Simulation summary

Formula, Case, Functional, Result
"initially bare Cu(110), then modified (added N: 5.6 per nm²)", "recoil ejection of N from the surface, kick along the outward normal to the N atom, which has 4 N-Cu bonds to the surface and is outermost, 0.72 nm² cell at 0 K, one trajectory after a recoil of 5.747 eV", r2SCAN molecular dynamics, force pulling the N atom back toward the surface at 104.04 fs 0.12 eV/Å
"TiN(100) slab, bare before N was replaced by 3 Cl at 2.8 per nm²", "recoil ejection of N from the surface, kick along the outward normal to the N atom, which has 4 N-Ti bonds to the surface and lies 2.65 Å below the highest atom, 0.71 nm² cell at 0 K, one trajectory after a recoil of 11.79 eV", r2SCAN molecular dynamics, force pulling the N atom back toward the surface at 4.3 fs 3.96 eV/Å; force pulling the N atom back toward the surface at 9.02 fs 6.26 eV/Å; force pulling the N atom back toward the surface at 13.7 fs 5.27 eV/Å; force pulling the N atom back toward the surface at 20.72 fs 3.37 eV/Å; force pulling the N atom back toward the surface at 29.36 fs 2.69 eV/Å; force pulling the N atom back toward the surface at 44.13 fs 1.01 eV/Å